Within ωB97X-D3(BJ), gaseous Si(CH3)3(NHSi(NH2)3) is found to have a total dipole moment of 0.67 D.